Crystal & Case & Theory & Remark & ¹⁷O quadrupolar coupling constant C_Q [MHz] \\
\hline
amorphous InGaZnO$_{4}$ & O atom (bonded to 1 In, 1 Ga and 2 Zn; 3.72 Å from the defect) at an O vacancy holding one H (charge -1; as H on metal; the missing O was bonded to 1 In, 1 Ga and 2 Zn; nearest metals Zn at 1.9 Å, Zn at 2.1 Å, In at 2.7 Å, Ga at 2.7 Å and Zn at 3.1 Å) & LAK on r²SCAN geometries & such values missed their lab check; a learned potential made the glass; metals trap two of the electrons, and in HSE06 such forms are almost never as stable as charge +1 & 2.41 \\